Within RPBE, one layer of pseudomorphic W on Mo(110) (remark: the added element's arrangement is assumed) is found to have a work function Φ of 4.7 eV. PtSi(1 0 1) (#62) (outer planes as cut: Pt/Pt/Si/Si at depths of 0.0/0.1/0.2/0.9 Å, axes: 5.7 × 3.6 × 6.0 Å) was studied in RPBE//rev-vdW-DF2 (remark: not checked against measurements), where its work function Φ equals 4.8 eV. In the lab, PtSi (Pnma) shows a work function of 5.4 eV (approximate mid-value of reported values). a single pseudomorphic atomic layer of Re on Ru(0001) was studied in DFT (PBEsol) (remark: the added element's arrangement is assumed), where its work function Φ equals 5.4 eV. a single pseudomorphic atomic layer of Ir on Cu(111) was studied in DFT (PBEsol) (remark: the added element's arrangement is assumed), where its work function Φ equals 5.7 eV.